Calculated properties

crystal & symmetry & system & functional & result \\
\hline
monoclinic ordered ScSbSe$_{0.5}$Te$_{2.5}$ & No. 8 & - & DFT-PBEsol & lattice constant a 14.54 Å; lattice constant b 3.995 Å; lattice constant c 9.301 Å \\
WMoTe2S2 & - & sheet & DFT-PBE & ionization potential 4.9 eV \\